{"formula": "MnSe", "sg": "P6_3/mmc", "case": "+3.6% equibiaxial strain in (11-20)", "xc": "DFT (PBEsol)", "remark": "not the ground state", "lattice constant a [Å]": 3.842, "c-axis length [Å]": 5.873, "density [g/cc]": 6.114, "mean nearest-neighbor separation [Å]": 2.609, "distance from selenium to the closest atom in its first coordination shell [Å]": 2.609, "distance from Se to its farthest first-shell neighbor [Å]": 2.679, "observed": "unstrained MnSe (Fm-3m): density 5.45 g/cm³; unstrained MnSe (NiAs type, P63/mmc): a = 3.87, c = 6.3 Å (powder, 4.2 K, neutron diffraction)"}